Computed values

## rhombohedral SnLa₂BaO₆ (space group R3, rhombohedral), lattice fixed to that of SrLa₂SnO₆
HSE06 results
average nearest-neighbor distance: 2.163 Å
average distance from the Ba site to its 6 nearest neighbors: 2.609 Å

## tetragonal IrTaCa (space group P4/nmm, tetragonal)
LDA results
mean density of states in a window of roughly ±0.2 eV centred on E_F: 0.680 states/eV per atom

## orthorhombic AuRb₂Cl (space group Cmcm, orthorhombic)
PET-OMAD-S (machine-learned potential) results
lowest zone-center optical phonon frequency (negative if imaginary): 21.39 1/cm

## half-Heusler PtMgSb
PET-OMat-S (machine-learned potential) results
maximum phonon frequency at Γ (simulation cell): 238.5 1/cm

## fcc Pd, [111] axis strained uniaxially by +1.6%
r2SCAN results
basal-plane resistivity scaling figure of merit (ρ_0λ): 4.201 10⁻¹⁶ Ω m²
ρλ along the c-axis: 5.127 10⁻¹⁶ Ω m²
E(ε) − E(0): 1.836 meV/atom
longitudinal stress in uniaxial tension (+) or compression (−): 2.590 GPa

## orthorhombic AgZnAu₄Cd₂Ba₂ (space group C222, orthorhombic)
HSE06 results
mean density of states in a window of roughly ±0.4 eV centred on E_F: 0.359 states/eV per atom
G_VRH: 11.89 GPa
polycrystalline Young's modulus (Hill): 33.14 GPa
maximum phonon frequency at Γ (simulation cell): 132.3 1/cm
VRH Poisson's ratio: 0.394
speed of sound (longitudinal, polycrystalline): 2.655 km s⁻¹

## trigonal Pt₂Hf₃ (space group P3̄m1, trigonal)
PBEsol results
formation energy per atom: -0.68 eV/atom

## tetragonal ordered Sr₁.₅Ca₀.₅SO (space group P4/mmm, tetragonal)
AM05 results
average volume per atom: 21.9 Å^3/atom